Q: What does ωB97M-V/SMD//B3LYP-D4 give for the oxidation of the Si–Ge bond in the SiGe cluster model SiH2F-GeH3 by HO2⁻ in water (3 further explicit waters, etchant at 1 mol/L, multistep oxidation) (remark: this method missed its lab check)?
A: The electronic energy of the reactant complex relative to the isolated reactants is -21.2 kJ mol⁻¹, the electronic energy of INT (adduct) relative to infinitely separated reactants is -95.7 kJ mol⁻¹, the electronic energy of the second transition state relative to the separated reactants (Ge-O forms, Si-Ge breaks and O-O breaks) is -56.5 kJ/mol and the electronic energy of the product complex relative to the isolated reactants is -540.6 kJ mol⁻¹.

Q: What does ωB97M-V/SMD//B3LYP-D4 give for the aqueous oxidation of the Si-Ge bond of SiH(OH)2-GeH3 (a cluster model of SiGe) by H2O2 (3 further explicit waters, etchant at 1 mol/L, multistep oxidation) (remark: this method missed its lab check)?
A: The electronic energy of the reactant complex relative to the isolated reactants is -40.9 kJ mol⁻¹, the electronic energy of TS1 (Si–O bond formation and H transfer) relative to the separated reactants is 15.4 kJ mol⁻¹, the electronic energy of INT1 (adduct) relative to the isolated reactants is 13.9 kJ mol⁻¹, the electronic energy of the second saddle point (2 H transferred) relative to the separated-reactant asymptote is 18.9 kJ mol⁻¹, the E_elec rel. to isolated reactants (2nd intermediate, adduct) is -11.4 kJ mol⁻¹ and the electronic energy of the third transition state relative to the separated reactants (Ge-O forms, Si-Ge breaks, O-O breaks and H transfer) is 35.3 kJ/mol.

Task: estimate the ωB97M-V/SMD//B3LYP-D4 result for the aqueous cleavage of the Si-O bond of Si(OH)2-O in the ring Si(OH)2O(Si(OH)2O)3 (a cluster model of SiO2) by H3PO4 (3 further explicit waters, etchant at 1 mol/L, associative path) (remark: this method missed its lab check).
Answer: electronic energy of the reactant complex relative to the isolated reactants -83.3 kJ mol⁻¹, electronic energy of transition state 1 (silicon–oxygen bond formation) referenced to the infinitely separated reactants -38.2 kJ mol⁻¹, electronic energy of INT (adduct) relative to infinitely separated reactants -42.8 kJ mol⁻¹, ΔE(TS2, Si–O cleavage + H transfer) vs. separated reactants -21.6 kJ mol⁻¹ and electronic energy of the product complex relative to the isolated reactants -69.5 kJ mol⁻¹

Task: estimate the ωB97M-V/SMD//B3LYP-D4 result for hydrolytic cleavage of the germanium–oxygen bond of the GeO2 model compound Ge(OH)2F-OGe(OH)3 by H3O⁺ in aqueous acid (3 further explicit waters, etchant at 1 mol/L, associative path) (remark: this method missed its lab check; probably too high, as the hydronium must stay beside the bond).
Answer: electronic energy of the reactant complex relative to the isolated reactants -58.9 kJ mol⁻¹, electronic energy of transition state 1 (germanium–oxygen bond formation) referenced to the infinitely separated reactants -42.0 kJ mol⁻¹, electronic energy of INT1 (adduct) relative to the isolated reactants -62.3 kJ mol⁻¹, relative electronic energy of TS2 (H transfer, separated reactants as zero) -36.7 kJ mol⁻¹, E_elec rel. to isolated reactants (2nd intermediate, adduct) -40.0 kJ mol⁻¹ and E_elec(TS3, H transfer) − ΣE_elec(isolated reactants) -40.5 kJ mol⁻¹

Q: What does ωB97M-V/SMD//B3LYP-D4 give for the aqueous cleavage of the Si-Br bond of SiH(SiH3)2-Br (a cluster model of silicon after a halogen's etch) by F⁻ (3 further explicit waters, etchant at 1 mol/L, associative path) (remark: this method missed its lab check)?
A: The electronic energy of the reactant complex relative to the isolated reactants is -30.2 kJ mol⁻¹, the electronic energy of INT (adduct) relative to infinitely separated reactants is -112.7 kJ mol⁻¹ and the electronic energy of the product complex relative to the isolated reactants is -118.5 kJ mol⁻¹.

Task: estimate the ωB97M-V/SMD//B3LYP-D4 result for hydrolytic cleavage of the silicon–nitrogen bond of the SiCN model compound Si(CH3)2(NH2)-NHSiH3 by H3O⁺ in aqueous acid (3 further explicit waters, etchant at 1 mol/L, associative path) (remark: this method missed its lab check).
Answer: electronic energy of the reactant complex relative to the isolated reactants -95.6 kJ mol⁻¹, TS1 electronic energy relative to infinitely separated reactants (Si-O bond forming, 2 H transfers) -55.9 kJ mol⁻¹, electronic energy of INT1 (adduct) relative to the isolated reactants -61.2 kJ mol⁻¹, relative electronic energy of TS2 (H transfer, separated reactants as zero) -58.6 kJ mol⁻¹, E_elec rel. to isolated reactants (2nd intermediate, adduct) -125.7 kJ mol⁻¹ and ΔE(TS3, Si–N cleavage) relative to isolated reactants -106.0 kJ mol⁻¹

Q: What does ωB97M-V/SMD//B3LYP-D4 give for the aqueous oxidation of the Si-H bond of Si(OH)2F-H by H2O2 (3 further explicit waters, etchant at 1 mol/L, multistep oxidation) (remark: this method missed its lab check)?
A: The electronic energy of the reactant complex relative to the isolated reactants is -38.5 kJ mol⁻¹, the TS1 electronic energy relative to infinitely separated reactants (Si-O bond forming, 2 H transfers) is 19.6 kJ mol⁻¹, the electronic energy of INT (adduct) relative to infinitely separated reactants is -10.4 kJ mol⁻¹, the electronic energy of the second transition state relative to the separated reactants (H-O forms, Si-H breaks, O-O breaks and 2 H transfers) is 49.5 kJ/mol and the electronic energy of the product complex relative to the isolated reactants is -496.8 kJ mol⁻¹.

Task: estimate the ωB97M-V/SMD//B3LYP-D4 result for the aqueous H2O2 etch step on an oxidized Ge nitride surface (cluster Ge(OH)3-NH2, Ge-N bond broken, O-O bond kept) (3 further explicit waters, etchant at 1 mol/L, associative path) (remark: this method missed its lab check).
Answer: electronic energy of the reactant complex relative to the isolated reactants -48.9 kJ mol⁻¹, TS1 electronic energy relative to infinitely separated reactants (Ge-O bond forming, 2 H transfers) -10.7 kJ mol⁻¹, electronic energy of INT1 (adduct) relative to the isolated reactants -86.3 kJ mol⁻¹, electronic energy at the second saddle point (forming Ge···O bond) with the separated reactants taken as zero -47.3 kJ mol⁻¹, E_elec rel. to isolated reactants (2nd intermediate, adduct) -55.5 kJ mol⁻¹ and ΔE‡ of TS3 for 3 H transfers, measured from the separated reactants -23.6 kJ mol⁻¹

Task: estimate the ωB97M-V/SMD//B3LYP-D4 result for the aqueous cleavage of the Si-F bond of Si(OH)3-F by water (helped by F⁻) (3 further explicit waters, etchant at 1 mol/L, associative path) (remark: this method missed its lab check).
Answer: electronic energy of the reactant complex relative to the isolated reactants -68.3 kJ mol⁻¹, electronic energy of transition state 1 (silicon–oxygen bond formation) referenced to the infinitely separated reactants -40.4 kJ mol⁻¹, electronic energy of INT1 (adduct) relative to the isolated reactants -47.2 kJ mol⁻¹, E_elec rel. to isolated reactants (2nd intermediate, adduct) -38.2 kJ mol⁻¹, ΔE‡_elec (separated reactants → TS3, Si–F bond rupture with H transfer) -11.2 kJ mol⁻¹ and electronic energy of the product complex relative to the isolated reactants -45.1 kJ mol⁻¹

Task: estimate the ωB97M-V/SMD//B3LYP-D4 result for aqueous-phase silicon–oxygen bond scission by OH⁻ in silicon oxynitride modeled as the Si(NHSiH3)2(OH)-OSiH3 cluster (3 further explicit waters, etchant at 1 mol/L, associative path) (remark: this method missed its lab check).
Answer: electronic energy of the reactant complex relative to the isolated reactants -78.7 kJ mol⁻¹, electronic energy of transition state 1 (silicon–oxygen bond formation) referenced to the infinitely separated reactants -31.6 kJ mol⁻¹, electronic energy of INT (adduct) relative to infinitely separated reactants -85.6 kJ mol⁻¹, ΔE(TS2, Si–O cleavage) relative to separated reactants -52.4 kJ mol⁻¹ and electronic energy of the product complex relative to the isolated reactants -78.4 kJ mol⁻¹

Q: What does ωB97M-V/SMD//B3LYP-D4 give for the cleavage of the Y–O bond by aqueous F⁻ in the Y(OH)F(H2O)-OY(OH)2(H2O) cluster model of Y2O3 (3 further explicit waters, etchant at 1 mol/L, a path on which the metal first binds the new group) (remark: this method missed its lab check; includes the metal's uptake of water; the metal may hold too few waters; forms with a further bridge, which can be much lower, were left out)?
A: The electronic energy of the reactant complex relative to the isolated reactants is -124.2 kJ mol⁻¹, the electronic energy of transition state 1 (yttrium–fluorine bond formation) referenced to the infinitely separated reactants is -112.6 kJ mol⁻¹, the reaction intermediate electronic energy (bond not yet cleaved, incoming non-water group coordinated to the metal, zero at infinitely separated reactants) is -169.0 kJ mol⁻¹, the ΔE(TS2, Y–O cleavage) relative to separated reactants is -126.7 kJ mol⁻¹ and the electronic energy of the product complex relative to the isolated reactants is -127.0 kJ mol⁻¹.

Task: estimate the ωB97M-V/SMD//B3LYP-D4 result for the aqueous cleavage of the In-O bond of In(OH)2(H2O)-OIn(OH)2(H2O) (a cluster model of In2O3) by two HF (3 further explicit waters, etchant at 1 mol/L, its parts already together, a path on which the metal first binds the new group) (remark: this method missed its lab check; includes the metal's uptake of water; the metal may hold too few waters; forms with a further bridge, which can be much lower, were left out).
Answer: electronic energy of the reactant complex relative to the isolated reactants -164.1 kJ mol⁻¹, electronic energy of TS1 (In–F bond formation and H transfer) relative to the separated reactants -135.9 kJ mol⁻¹, reaction intermediate electronic energy (bond not yet cleaved, incoming non-water group coordinated to the metal, zero at infinitely separated reactants) -202.2 kJ mol⁻¹, ΔE(TS2, In–O cleavage) relative to separated reactants -152.8 kJ mol⁻¹ and electronic energy of the product complex relative to the isolated reactants -170.2 kJ mol⁻¹

Task: estimate the ωB97M-V/SMD//B3LYP-D4 result for the aqueous scission of the germanium–oxygen bond in Ge(OH)3-OGeH3 (a molecular model for GeO2) by HF in the presence of H3O⁺ (3 further explicit waters, etchant at 1 mol/L, its parts already together, associative path) (remark: this method missed its lab check).
Answer: electronic energy of the reactant complex relative to the isolated reactants -52.5 kJ mol⁻¹, TS1 electronic energy relative to infinitely separated reactants (Ge-F bond forming, 2 H transfers) -33.7 kJ mol⁻¹, electronic energy of INT1 (adduct) relative to the isolated reactants -78.7 kJ mol⁻¹, electronic energy of the second saddle point (2 H transferred) relative to the separated-reactant asymptote -59.6 kJ mol⁻¹, E_elec rel. to isolated reactants (2nd intermediate, adduct) -81.8 kJ mol⁻¹ and ΔE(TS3, Ge–O cleavage) relative to isolated reactants -52.8 kJ mol⁻¹

Q: What does ωB97M-V/SMD//B3LYP-D4 give for Si–O bond scission in aqueous Si(OSiH3)2F-OSiH3, a molecular model of SiO2, by H2O with the aid of HF (3 further explicit waters, etchant at 1 mol/L, associative path) (remark: this method missed its lab check)?
A: The electronic energy of the reactant complex relative to the isolated reactants is -37.5 kJ mol⁻¹, the electronic energy of transition state 1 (silicon–oxygen bond formation) referenced to the infinitely separated reactants is -18.8 kJ mol⁻¹, the electronic energy of INT (adduct) relative to infinitely separated reactants is -30.2 kJ mol⁻¹, the electronic energy change from the separated reactants to the second transition state, in which the Si–O bond is cleaved and 3 H transfers take place is 2.5 kJ mol⁻¹ and the electronic energy of the product complex relative to the isolated reactants is -28.4 kJ mol⁻¹.

Q: What does ωB97M-V/SMD//B3LYP-D4 give for the breaking of the germanium-hydrogen bond in GeH(SiH3)2-H (a molecular model of SiGe) by the F⁻ ion in water (3 further explicit waters, etchant at 1 mol/L, direct path with no adduct) (remark: this method missed its lab check)?
A: The electronic energy of the reactant complex relative to the isolated reactants is -23.2 kJ mol⁻¹, the electronic energy of the transition state relative to the separated reactants (Ge-O forms, Ge-H breaks and H transfer) is 136.2 kJ/mol and the electronic energy of the product complex relative to the isolated reactants is 14.8 kJ mol⁻¹.

Task: estimate the ωB97M-V/SMD//B3LYP-D4 result for the aqueous cleavage of the Si-O bond of Si(CH3)(OH)2-OSiH3 (a cluster model of a low-k organosilicate) by water (helped by H2PO4⁻) (3 further explicit waters, etchant at 1 mol/L, associative path) (remark: this method missed its lab check).
Answer: electronic energy of the reactant complex relative to the isolated reactants -44.7 kJ mol⁻¹, electronic energy of TS1 (Si–O bond formation and H transfer) relative to the separated reactants 14.1 kJ mol⁻¹, electronic energy of INT (adduct) relative to infinitely separated reactants 17.8 kJ mol⁻¹, ΔE(TS2, Si–O cleavage + H transfer) vs. separated reactants 25.3 kJ mol⁻¹ and electronic energy of the product complex relative to the isolated reactants -31.5 kJ mol⁻¹

Task: estimate the ωB97M-V/SMD//B3LYP-D4 result for the aqueous cleavage of the Si-N bond of Si(SiH3)2(NH2)-NHSiH3 (a cluster model of silicon-rich nitride) by acid hydrolysis with H3O⁺ (3 further explicit waters, etchant at 1 mol/L, associative path) (remark: this method missed its lab check).
Answer: electronic energy of the reactant complex relative to the isolated reactants -76.5 kJ mol⁻¹, electronic energy of TS1 (Si–O bond formation and H transfer) relative to the separated reactants -57.7 kJ mol⁻¹, electronic energy of INT1 (adduct) relative to the isolated reactants -67.3 kJ mol⁻¹, electronic energy of the second saddle point (2 H transferred) relative to the separated-reactant asymptote -48.8 kJ mol⁻¹, E_elec rel. to isolated reactants (2nd intermediate, adduct) -110.5 kJ mol⁻¹ and electronic energy of the product complex relative to the isolated reactants -91.3 kJ mol⁻¹

Q: What does ωB97M-V/SMD//B3LYP-D4 give for NH2O⁻-induced Si–O bond scission in Si(OSiH3)2(CH3)–OSiH3 (low-k OSG cluster model) in aqueous solution (3 further explicit waters, etchant at 1 mol/L, associative path) (remark: this method missed its lab check)?
A: The electronic energy of the reactant complex relative to the isolated reactants is -31.8 kJ mol⁻¹, the electronic energy of transition state 1 (silicon–oxygen bond formation) referenced to the infinitely separated reactants is -13.4 kJ mol⁻¹, the electronic energy of INT (adduct) relative to infinitely separated reactants is -68.3 kJ mol⁻¹, the ΔE(TS2, Si–O cleavage) relative to separated reactants is -27.4 kJ mol⁻¹ and the electronic energy of the product complex relative to the isolated reactants is -51.7 kJ mol⁻¹.

Task: estimate the ωB97M-V/SMD//B3LYP-D4 result for the aqueous cleavage of the Hf-O bond of Hf(OH)3-OTi(OH)3 (a cluster model of doped or mixed HfO2) by OH⁻ (3 further explicit waters, etchant at 1 mol/L, hydrolysis) (remark: this method missed its lab check; includes the metal's uptake of water; the metal may hold too few waters; forms with a further bridge, which can be much lower, were left out).
Answer: electronic energy of the reactant complex relative to the isolated reactants -180.4 kJ mol⁻¹, transition-state electronic energy for Hf–O bond cleavage relative to separated reactants -123.9 kJ mol⁻¹ and electronic energy of the product complex relative to the isolated reactants -155.3 kJ mol⁻¹

Task: estimate the ωB97M-V/SMD//B3LYP-D4 result for the aqueous cleavage of the Si-Si bond of SiH-Si under the dimer of a nine-atom cage cut from Si(100) and capped with H (a cluster model of silicon) by HF (3 further explicit waters, etchant at 1 mol/L, direct path with no adduct) (remark: this method missed its lab check).
Answer: electronic energy of the reactant complex relative to the isolated reactants -22.9 kJ mol⁻¹, electronic energy change from the separated reactants to the intermediate in which the bond is broken and the central atom bears a new group 65.8 kJ mol⁻¹, electronic energy of the second saddle point (2 H transferred) relative to the separated-reactant asymptote 72.7 kJ mol⁻¹ and electronic energy of the product complex relative to the isolated reactants -86.3 kJ mol⁻¹

Q: What does ωB97M-V/SMD//B3LYP-D4 give for the aqueous cleavage of the Hf-O bond of Hf(OH)3-OZr(OH)3 (a cluster model of doped or mixed HfO2) by H3PO4 (3 further explicit waters, etchant at 1 mol/L, a path on which the metal first binds the new group) (remark: this method missed its lab check; includes the metal's uptake of water; the metal may hold too few waters; forms with a further bridge, which can be much lower, were left out)?
A: The electronic energy of the reactant complex relative to the isolated reactants is -147.7 kJ mol⁻¹, the electronic energy of transition state 1 (hafnium–oxygen bond formation) referenced to the infinitely separated reactants is -154.4 kJ mol⁻¹, the first-intermediate electronic energy (after the metal binds a new group other than water, before bond cleavage) referenced to the reactants at infinite separation is -216.1 kJ mol⁻¹, the relative electronic energy of TS2 (H transfer, separated reactants as zero) is -181.8 kJ mol⁻¹, the electronic energy of the second intermediate (bond intact, new non-water ligand on the metal) relative to separated reactants is -213.4 kJ mol⁻¹ and the electronic energy change from the separated reactants to the third transition state, in which a new Hf–O bond is formed is -197.2 kJ mol⁻¹.

Q: What does ωB97M-V/SMD//B3LYP-D4 give for the aqueous cleavage of the Zn-O bond of Zn(OH)(H2O)2-OIn(OH)2(H2O) (a cluster model of an oxide of In, Ga, Zn or Sn, such as IGZO or ITO) by F⁻ (3 further explicit waters, etchant at 1 mol/L, a path on which the metal first binds the new group) (remark: this method missed its lab check; includes the metal's uptake of water; the metal may hold too few waters; forms with a further bridge, which can be much lower, were left out)?
A: The electronic energy of the reactant complex relative to the isolated reactants is -81.2 kJ mol⁻¹, the electronic energy of transition state 1 (zinc–fluorine bond formation) referenced to the infinitely separated reactants is -68.3 kJ mol⁻¹, the reaction intermediate electronic energy (bond not yet cleaved, incoming non-water group coordinated to the metal, zero at infinitely separated reactants) is -97.4 kJ mol⁻¹, the ΔE(TS2, Zn–O cleavage) relative to separated reactants is -57.2 kJ mol⁻¹ and the electronic energy of the product complex relative to the isolated reactants is -62.5 kJ mol⁻¹.

Task: estimate the ωB97M-V/SMD//B3LYP-D4 result for the aqueous cleavage of the Ga-Sb bond of Ga(OH)2(H2O)-SbH2 (a cluster model of GaSb) by OH⁻ (3 further explicit waters, etchant at 1 mol/L, hydrolysis) (remark: this method missed its lab check; includes the metal's uptake of water; the metal may hold too few waters).
Answer: electronic energy of the reactant complex relative to the isolated reactants -129.0 kJ mol⁻¹, electronic energy of the first transition state relative to the separated reactants (Ga-O forms and Ga-Sb breaks) -52.2 kJ/mol, electronic energy of the intermediate relative to the separated reactants (with the bond broken and no new group other than water on the metal) -63.2 kJ/mol, relative electronic energy of TS2 (H transfer, separated reactants as zero) -35.7 kJ mol⁻¹ and electronic energy of the product complex relative to the isolated reactants -108.5 kJ mol⁻¹

Task: estimate the ωB97M-V/SMD//B3LYP-D4 result for rupture of the Si–O linkage of SiF3-OSi(OH)3 (a molecular model of SiO2) on attack by HF together with CH3COOH in water (3 further explicit waters, etchant at 1 mol/L, its parts already together, associative path) (remark: this method missed its lab check).
Answer: electronic energy of the reactant complex relative to the isolated reactants -49.5 kJ mol⁻¹, electronic energy of TS1 (Si–F bond formation and H transfer) relative to the separated reactants -43.7 kJ mol⁻¹, electronic energy of INT1 (adduct) relative to the isolated reactants -82.9 kJ mol⁻¹, electronic energy at the second saddle point (forming Si···O bond) with the separated reactants taken as zero -63.0 kJ mol⁻¹, E_elec rel. to isolated reactants (2nd intermediate, adduct) -89.4 kJ mol⁻¹ and E_elec(TS3, H transfer) − ΣE_elec(isolated reactants) -72.9 kJ mol⁻¹

Task: estimate the ωB97M-V/SMD//B3LYP-D4 result for Si–Si bond scission by NH2O⁻ in water for the silicon model cluster SiH(SiH3)2–SiH3 (3 further explicit waters, etchant at 1 mol/L, associative path) (remark: this method missed its lab check).
Answer: electronic energy of the reactant complex relative to the isolated reactants -37.3 kJ mol⁻¹, electronic energy of transition state 1 (silicon–oxygen bond formation) referenced to the infinitely separated reactants -32.1 kJ mol⁻¹, electronic energy of INT1 (adduct) relative to the isolated reactants -47.8 kJ mol⁻¹, ΔE_elec of INT2 (bond broken, new group on the center) vs. separated reactants -7.7 kJ mol⁻¹, electronic energy of the third transition state relative to the separated reactants (Si-O forms and H transfer) 17.1 kJ/mol and electronic energy of the product complex relative to the isolated reactants -110.3 kJ mol⁻¹

Q: What does ωB97M-V/SMD//B3LYP-D4 give for the aqueous cleavage of the Si-O bond of Si(CH3)2(OSi(CH3)3)-OSi(CH3)3 by acid hydrolysis with H3O⁺ (3 further explicit waters, etchant at 1 mol/L, direct path with no adduct) (remark: this method missed its lab check; probably too high, as the hydronium must stay beside the bond)?
A: The electronic energy of the reactant complex relative to the isolated reactants is -50.9 kJ mol⁻¹ and the electronic energy of the product complex relative to the isolated reactants is -29.9 kJ mol⁻¹.

Q: What does ωB97M-V/SMD//B3LYP-D4 give for the aqueous cleavage of the Ga-O bond of [Ga(OH)3-OSi(OH)3]⁻ (a cluster model of a silicate of Ga) by H2O2 (keeping its O-O bond) (3 further explicit waters, etchant at 1 mol/L, a path on which the metal first binds the new group) (remark: this method missed its lab check; includes the metal's uptake of water; the metal may hold too few waters; forms with a further bridge, which can be much lower, were left out)?
A: The electronic energy of the reactant complex relative to the isolated reactants is -75.9 kJ mol⁻¹, the electronic energy of TS1 (Ga–O bond formation and H transfer) relative to the separated reactants is -14.9 kJ mol⁻¹, the first-intermediate electronic energy (after the metal binds a new group other than water, before bond cleavage) referenced to the reactants at infinite separation is -67.2 kJ mol⁻¹, the electronic energy of the second saddle point (2 H transferred) relative to the separated-reactant asymptote is 8.2 kJ mol⁻¹, the electronic energy of the second intermediate (bond intact, new non-water ligand on the metal) relative to separated reactants is -25.4 kJ mol⁻¹ and the ΔE(TS3, Ga–O cleavage) relative to isolated reactants is -25.7 kJ mol⁻¹.

Q: What does ωB97M-V/SMD//B3LYP-D4 give for the aqueous cleavage of the Sn-O bond of Sn(OH)3-OSn(OH)3 (a cluster model of SnO2) by H3PO4 (3 further explicit waters, etchant at 1 mol/L, a path on which the metal first binds the new group) (remark: this method missed its lab check; includes the metal's uptake of water; the metal may hold too few waters; forms with a further bridge, which can be much lower, were left out)?
A: The electronic energy of the reactant complex relative to the isolated reactants is -133.9 kJ mol⁻¹, the electronic energy of TS1 (Sn–O bond formation and H transfer) relative to the separated reactants is -119.0 kJ mol⁻¹, the first-intermediate electronic energy (after the metal binds a new group other than water, before bond cleavage) referenced to the reactants at infinite separation is -142.1 kJ mol⁻¹, the electronic energy of the second saddle point (2 H transferred) relative to the separated-reactant asymptote is -133.8 kJ mol⁻¹, the electronic energy of the second intermediate (bond intact, new non-water ligand on the metal) relative to separated reactants is -191.9 kJ mol⁻¹ and the ΔE(TS3, Sn–O cleavage) relative to isolated reactants is -143.1 kJ mol⁻¹.

Task: estimate the ωB97M-V/SMD//B3LYP-D4 result for HF2⁻-induced Si–N bond scission at the Si(OH)2-NH unit of the silicon nitride model ring Si(OH)2NH(SiH2NH)2 in water (3 further explicit waters, etchant at 1 mol/L, associative path) (remark: this method missed its lab check).
Answer: electronic energy of the reactant complex relative to the isolated reactants -49.7 kJ mol⁻¹, electronic energy of transition state 1 (silicon–fluorine bond formation) referenced to the infinitely separated reactants -21.0 kJ mol⁻¹, electronic energy of INT (adduct) relative to infinitely separated reactants -78.3 kJ mol⁻¹, ΔE(TS2, Si–N cleavage) relative to separated reactants -73.9 kJ mol⁻¹ and electronic energy of the product complex relative to the isolated reactants -110.7 kJ mol⁻¹

Q: What does ωB97M-V/SMD//B3LYP-D4 give for Si–Cl bond cleavage in SiCl2(OH)-Cl via acid hydrolysis with H3O⁺ in water (3 further explicit waters, etchant at 1 mol/L, associative path) (remark: this method missed its lab check; probably too high, as the hydronium must stay beside the bond)?
A: The electronic energy of the reactant complex relative to the isolated reactants is -26.5 kJ mol⁻¹, the electronic energy of transition state 1 (silicon–oxygen bond formation) referenced to the infinitely separated reactants is 0.4 kJ mol⁻¹, the electronic energy of INT1 (adduct) relative to the isolated reactants is -16.1 kJ mol⁻¹, the relative electronic energy of TS2 (H transfer, separated reactants as zero) is -3.1 kJ mol⁻¹, the E_elec rel. to isolated reactants (2nd intermediate, adduct) is -17.6 kJ mol⁻¹ and the ΔE(TS3, Si–Cl cleavage) relative to isolated reactants is -12.8 kJ mol⁻¹.

Q: What does ωB97M-V/SMD//B3LYP-D4 give for the aqueous cleavage of the Si-O bond of SiF3-OSi(CH3)3 (a cluster model of a silylated oxide or low-k film) by HF (3 further explicit waters, etchant at 1 mol/L, associative path) (remark: this method missed its lab check)?
A: The electronic energy of the reactant complex relative to the isolated reactants is -26.2 kJ mol⁻¹, the TS1 electronic energy relative to infinitely separated reactants (Si-F bond forming, 2 H transfers) is -15.2 kJ mol⁻¹, the electronic energy of INT1 (adduct) relative to the isolated reactants is -50.9 kJ mol⁻¹, the electronic energy of the second transition state relative to the separated reactants (Si-O forms and 2 H transfers) is -31.4 kJ/mol, the E_elec rel. to isolated reactants (2nd intermediate, adduct) is -75.3 kJ mol⁻¹ and the ΔE‡_elec (separated reactants → TS3, Si–O bond rupture with H transfer) is -21.7 kJ mol⁻¹.

Task: estimate the ωB97M-V/SMD//B3LYP-D4 result for the aqueous cleavage of the Si-H bond of Si(SiH3)(NH2)(OH)-H (a cluster model of silicon with nitrogen) by F⁻ (3 further explicit waters, etchant at 1 mol/L, associative path) (remark: this method missed its lab check).
Answer: electronic energy of the reactant complex relative to the isolated reactants -45.6 kJ mol⁻¹, electronic energy of transition state 1 (silicon–fluorine bond formation) referenced to the infinitely separated reactants 0.1 kJ mol⁻¹, electronic energy of INT1 (adduct) relative to the isolated reactants -45.6 kJ mol⁻¹, relative electronic energy of TS2 (H transfer, separated reactants as zero) -13.8 kJ mol⁻¹, E_elec rel. to isolated reactants (2nd intermediate, adduct) -42.0 kJ mol⁻¹ and electronic energy change from the separated reactants to the third transition state, in which a new Si–O bond is formed -10.3 kJ mol⁻¹